Computed values

Calculations on an O atom (bonded to Ru, and to 2 Hf of the surface; one of 2 alike) of intact adsorbed RuO4 on bare, unpassivated (001) surface of the monoclinic polymorph of HfO2 (areal coverage of 0.95 per square nanometer) with r²SCAN+rVV10 (remark: the surface is metastable, as it has a lower form; a bond of the surface opens) yield an O–Ru bond length of 1.89 angstrom, a closest O–Hf contact distance to the surface of 2.14 angstrom, a longest O–Hf bond length to the surface of 2.20 angstrom and a height h above the top non-H atom of the adsorbate-free slab of 0.4 angstrom.